Simulation summary

We ran ωB97M-V//ωB97X-D3(BJ) on gaseous CuF(hfac) (name: fluoro(hexafluoroacetylacetonato)copper) and found that its C 2p share of the orbital emptied by vertical ionization is 54 %, its O 2p share of the orbital emptied by vertical ionization is 39 % and its root-mean-square radius of the orbital emptied by vertical ionization is 1.7 Å.